Simulation summary

Task: estimate the LAK result for TiMoN2 (P4/mmm, no. 123) (remark: doubtful: it includes the strain energy of another functional's geometry).
Answer: enthalpy of formation -0.91 eV atom⁻¹